Calculated properties

(SF3)(BF4) in Pnma, element: S
functional: BSE on r2SCAN
depth of the S K edge's first peak under the conduction band by the Bethe-Salpeter equation: 7.5 eV
linear dichroism of the S K edge: 2.04 Mb